DFT results

With rev-vdW-DF2//r²SCAN+rVV10, we obtain for the reaction Ru(EtCp)* + H2 → RuH(EtCp)* + H* (with that H on an atom that held the fragment) on amorphous MoO3 with 4.1 OH per nm² (a model of molybdenum's native oxide), carrying the product of O-H* + Ru(EtCp)(dmpd) → O-Ru(EtCp)* + Hdmpd (supercell area of 1.46 nm²) (remark: not checked against measurements; from a constrained structure, not a true saddle; one patch of a glass that a learned potential made; the precursor's own reaction is doubtful) a reaction barrier from the adsorbed state of 0.60 eV and a transition-state energy relative to the separated reactants of 0.50 eV.
With rev-vdW-DF2//r²SCAN+rVV10, we obtain for the reaction Si(NCO)4 → Si(NCO)3* + NCO* on bare (0001) face of ruthenium (supercell area of 1.01 nm²) (remark: r2SCAN+rVV10 missed its lab check on barriers; a lower path may exist) a reaction barrier from the adsorbed state of 0.94 eV and a transition-state energy relative to the separated reactants of -1.44 eV.